| compound | symmetry | theory | remark | electron effective mass m* [m_0] |
|---|---|---|---|---|
| Bi4PO4I | C2/m | DFT (LDA) | doubtful: the gap is so narrow that the bands may be inverted | 0.13 |